We ran r²SCAN on W occupying Mo sites at the coincidence-lattice interface of tetragonal MoSi2(110) against Ti-terminated TiN(111) (substituting on the most open Mo site, one solute atom per 0.71 nm², matched at 4:9 surface cells, rotated by 0.1°, TiN strained by 0.9% and 0.6%) (remark: not checked against measurements; an idealized interface, with no sites tried inside the TiN) and found that its segregation energy from a substitutional site in bulk MoSi2 (negative if bound) is 0.10 eV.
When B substituting for Si at the metastable coincidence interface between tetragonal MoSi2(110) and O-terminated α-quartz SiO2(0001) (substitutional solute on the Si sublattice at 2.5 Å from the interfacial plane, 1.59 nm² per solute, 9:7 supercell matching, rotation 19°, in-plane strain in SiO2 of 4.4% and 4%) is calculated with r²SCAN (remark: not checked against measurements; an idealized interface, with no sites tried inside the SiO2; the partner has distorted; the clean interface may be only metastable; the host has moments that may be an artifact; the solute relaxes over 1 Å off that site), the segregation energy from a substitutional site in bulk MoSi2 (negative if bound) is -0.73 eV.
When Al on the Si site at the coincidence interface between the (110) face of tetragonal MoSi2 and two graphene layers (most compressed Si site, substitutional, solute density 1 per 0.71 nm², matching ratio 4:13 surface cells, θ = 13.9°, graphene strain of 2.1% and 1.8%) is calculated with r2SCAN+rVV10 (remark: not checked against measurements; an idealized interface, with no sites tried inside the graphene), the segregation energy from a substitutional site in bulk MoSi2 (negative if bound) is 0.18 eV.
We ran r²SCAN on Ti on Si sites at the (211) twin boundary in C11b MoSi2 (Si substitutional site, 1.2 Å off the boundary plane, 1 solute/0.85 nm²) (remark: not checked against measurements) and found that its segregation energy from a substitutional site in bulk MoSi2 (negative if bound) is -0.74 eV.